Calculated properties

We ran PBEsol on Ir substituting for Co (site 1 of 2) in Ti6Co7Al16 (Fm-3m) (1 in 7) and found that its lattice constant a is 11.73 Å, its average distance from the dopant site to its 8 nearest neighbors is 2.478 Å and its change in average atomic volume is 1.860 %.
When BaCaZnIn (F-43m) is calculated with r2SCAN, the lattice constant a is 7.982 Å.
We ran r2SCAN on TlSbTeO6 (P312, #149) and found that its lattice constant a is 5.260 Å and its cell length c is 6.279 Å.
We ran r2SCAN on Fe substituting for Cu in Ba3Au4Cu2 (C2/m) (1 in 6) and found that its lattice constant a is 11.91 Å, its b lattice parameter is 4.636 Å, its cell length c is 9.204 Å, its average distance from the dopant site to its 3 nearest neighbors is 2.592 Å and its change in average atomic volume is 0.654 %.
We ran r2SCAN on B3NPAs (Cm, #8) and found that its lattice constant a is 5.848 Å, its b lattice parameter is 2.945 Å, its cell length c is 7.671 Å, its volumetric mass density is 3.855 g/cm^3, its mean nearest-neighbour distance is 1.756 Å and its conventional unit cell angle β is 96.50 °.
When Ti_In in intermetallic PdIn (Pm-3m, #221) (on 1 of 16 sublattice sites) is calculated with r2SCAN, the lattice constant a is 3.261 Å, the average distance from the dopant site to its 8 nearest neighbors is 2.729 Å and the change in average atomic volume is -0.477 %.
We ran PBEsol on Mn_Fe in barium ruthenium iron oxide Ba2RuFeO6 (Fm-3m, #225) (on 1 of 4 sublattice sites) (remark: not the ground state) and found that its lattice constant a is 7.917 Å, its average distance from the dopant site to its 6 nearest neighbors is 1.947 Å and its change in average atomic volume is -0.774 %.
We ran r2SCAN on Al2AsSb (Cm, #8) and found that its lattice constant a is 7.802 Å, its b lattice parameter is 25.15 Å and its cell length c is 3.895 Å.
When Co substituting for Fe in Zr3FeN (Cmcm) (1 in 6) is calculated with PBEsol, the lattice constant a is 3.246 Å, the b lattice parameter is 11.09 Å, the cell length c is 8.659 Å, the average distance from the dopant site to its 6 nearest neighbors is 2.623 Å and the change in average atomic volume is 0.027 %.
When Ag2PtF6 (R-3) is calculated with r2SCAN, the lattice constant a is 6.078 Å and the cell length c is 11.87 Å.
When Mn substituting for Fe in KFeO2 (I-42d) (1 in 8) is calculated with HSE06, the lattice constant a is 5.692 Å, the cell length c is 7.757 Å, the average distance from the dopant site to its 4 nearest neighbors is 1.853 Å and the change in average atomic volume is -1.376 %.
When SnSSe (R3m, #160) is calculated with r2SCAN, the lattice constant a is 7.572 Å and the cell length c is 18.47 Å.
We ran r2SCAN on intermetallic Mg2Sc3Hf (P4/mmm, #123) and found that its lattice constant a is 3.241 Å and its cell length c is 13.36 Å.
When Ta_In in Bi2Te3-type In2Te3 (7.14% Ta doping) is calculated with r²SCAN+rVV10, the lattice constant a is 4.249 Å, the cell length c is 30.08 Å, the average distance from the dopant site to its 6 nearest neighbors is 2.825 Å and the change in average atomic volume is 1.753 %.
When Bi_Pd in palladium tin fluoride PdSnF6 (P-31c, #163) (16.7% Bi doping) is calculated with r2SCAN, the lattice constant a is 5.204 Å, the cell length c is 9.945 Å, the average distance from the dopant site to its 6 nearest neighbors is 2.272 Å and the change in average atomic volume is 4.837 %.
We ran PBEsol on Fe_Co (next to 9 Co and 3 Cu) in intermetallic Co4Ag5Cu3 (P3m1, #156) (8.33% Fe doping) and found that its lattice constant a is 2.676 Å, its cell length c is 26.01 Å, its average distance from the dopant site to its 12 nearest neighbors is 2.583 Å and its change in average atomic volume is 0.310 %.